tetragonal Rb3PtO4 (I4/mmm, No. 139), neutral Rb self-interstitial, calculated in a cell of 32 atoms by GGA-PBEsol → electronic density of states near the Fermi level (within about 0.4 eV) 0.917 states/eV per atom
tetragonal MoCuAl4 (I4/mmm, No. 139), neutral vacant Cu site, calculated in a cell of 24 atoms by HSE06 → electronic density of states near the Fermi level (within about 0.4 eV) 0.140 states/eV per atom